{"formula": "Mg2Zn2STe3", "sg": "R3m", "xc": "LDA", "calculated smallest valence-to-conduction band gap at the same k-point [eV]": 0.321}
{"formula": "Ti3Ru", "sg": "#225", "xc": "PET-OMat-S (machine-learned potential)", "Hill-averaged shear modulus G_H [GPa]": 26.50, "E_Hill [GPa]": 74.55, "relative energy E_rel (reference: Immm structure) [meV per atom]": 120.8, "isotropic Poisson ratio (VRH)": 0.407, "aggregate compressional wave velocity V_P [km s⁻¹]": 5.095, "S-wave velocity of the polycrystalline material [km s⁻¹]": 2.020}
{"formula": "COTe", "sg": "R3m", "case": "+1% uniaxial strain along [11-20]", "xc": "SCAN0", "calculated band gap [eV]": 4.85}
{"formula": "SrRuTeO6", "sg": "P312", "case": "-2.25% biaxial strain in the (0001) plane", "xc": "HISS", "net magnetization [μB/atom]": 0.22}
{"formula": "Sr2ZnAg4Ga3", "sg": "#115", "xc": "GGA-PBEsol", "average volume per atom [Å3/atom]": 21.2}
{"formula": "scheelite-type yttrium vanadate", "case": "pressurized to 1.5 GPa", "xc": "HSE", "calculated smallest valence-to-conduction band gap at the same k-point [eV]": 4.495, "experiment": "YVO4 (I41/amd) at ambient pressure: band gap 3.8 eV"}
{"formula": "BaSnO2", "sg": "#59", "xc": "HSE", "calculated smallest valence-to-conduction band gap at the same k-point [eV]": 2.167, "median optical transition energy E_med [eV]": 6.610}
{"formula": "ZrNbO4", "sg": "#47", "xc": "GGA-PBEsol", "formation energy [eV/atom]": -3.02}
{"formula": "KSmSe2", "sg": "#166", "xc": "HSE", "maximum atom-resolved spin moment [Bohr magnetons]": 5.228}
{"formula": "rock-salt gallium monotelluride", "sg": "#225", "xc": "TASK", "density of electronic states g(E) within roughly 0.2 eV on either side of the Fermi level [states/eV per atom]": 0.349, "mean Fermi velocity ⟨v_F⟩ [10⁵ m/s]": 12.59}
{"formula": "Fe3Cu5", "sg": "#10", "case": "pressurized to 16 GPa", "xc": "HSE", "remark": "doubtful: the run may have ended in a false, metastable or unconverged electronic or spin state", "density of electronic states g(E) within roughly 0.4 eV on either side of the Fermi level [states/eV per atom]": 0.314, "maximum atom-resolved spin moment [Bohr magnetons]": 3.242}
{"formula": "Zn2InAs2", "sg": "#139", "xc": "r²SCAN-L", "average volume per atom [Å3/atom]": 21.9}
{"formula": "Hg3Mg4S3Te4", "sg": "#160", "xc": "HLE16", "remark": "doubtful: the gap is so narrow that the bands may be inverted", "hole effective mass (harmonic mean over directions) [m_0]": 0.281}
{"formula": "Mn2Co4GeSb", "sg": "P4/mmm", "xc": "PET-OMat-S (machine-learned potential)", "elastic constant C44 [GPa]": 115.9, "isotropic Poisson ratio (VRH)": 0.296, "aggregate compressional wave velocity V_P [km s⁻¹]": 5.642, "S-wave velocity of the polycrystalline material [km s⁻¹]": 3.037, "elastic Debye temperature θ_D [K]": 432.8}
{"formula": "Fe2S3", "sg": "P21/m", "xc": "BLYP", "remark": "doubtful: the result may owe much to the strain of another method's geometry", "maximum atom-resolved spin moment [Bohr magnetons]": 0.381}
{"formula": "Ti6Al3C2N", "sg": "#182", "xc": "r²SCAN", "density of electronic states g(E) within roughly 0.4 eV on either side of the Fermi level [states/eV per atom]": 0.390}